When interstitial H (charge 0; as H on metal; nearest metals Zn at 1.7 Å, Zn at 1.8 Å, Ga at 3.2 Å, Ga at 3.3 Å and Ga at 3.3 Å) in amorphous GaZnO_x (Ga/Zn = 1/1) is calculated with DFT-HSE06 (remark: not checked against measurements; a learned potential made the glass; the structure isn't a minimum in HSE06), the energy relative to the average of the two neighboring charge states, positive if this configuration is never stable, with only the hydride counted at -1 is 2.17 eV.